When oxygen interstitial close to the amorphous HfO2/amorphous InGaZnO4 interface (0.8 Å into the amorphous InGaZnO4 from interface 2, bonded to 1 Hf + 1 In + 1 O at charge +1, bonded to 1 Ga + 2 Hf at charge -2) is calculated with DFT-HSE06 (remark: one site in one model; one charge is only metastable; the glass itself may hold the carrier; includes a wider rearrangement of the stack; the defect moves or rebonds away from this site; its depth differs with its charge; this method missed its lab check), the transition level above valence band of amorphous InGaZnO4 (0/-1) is 3.60 eV, the transition level below conduction band of amorphous InGaZnO4 (0/-1) is -0.98 eV, the transition level above valence band of amorphous HfO2 (0/-1) is 3.07 eV and the transition level below conduction band of amorphous HfO2 (0/-1) is 2.48 eV.
We ran DFT-HSE06 on C on O's site with added H near the interface of amorphous SiO2 on amorphous InGaZnO4 (model 2) (depth in a-InGaZnO4 = 3.4 Å, relative to interface 2) (remark: one site in one model; one charge is only metastable; the glass itself may hold the carrier; the passivant doesn't stay bonded at the defect; includes a wider rearrangement of the stack; an unsure charge correction; its depth differs with its charge; this method missed its lab check) and found that its transition level above valence band of amorphous InGaZnO4 (+5/+3) is 2.96 eV.